Simulation summary

vacancy of W beside O on Se's site in free-standing monolayer 2H-WSe2 by hybrid DFT (HSE06) (remark: not checked against measurements) -> binding energy (positive if they attract) (between neutral defects) 0.52 eV
Ta on Mo's site beside O on S's site in free-standing monolayer 2H-MoS2 by hybrid DFT (HSE06) (remark: not checked against measurements) -> binding energy (positive if they attract) (between neutral defects) 0.40 eV